Computed values

When gaseous SiCl3(hfac)⁻ (doublet, anion of: trichloro(hexafluoroacetylacetonato)silane) is calculated with ωB97X-D3(BJ), the shortest centre–ligand Si–Cl bond distance is 2.097 Å, the maximum centre-to-ligand Si–Cl distance is 2.176 Å, the shortest centre–ligand Si–O bond distance is 1.696 Å, the maximum centre-to-ligand Si–O distance is 1.778 Å, the smallest Cl–Si–Cl bond angle is 90 ° and the widest angle at silicon between two Si–Cl bonds is 121 °.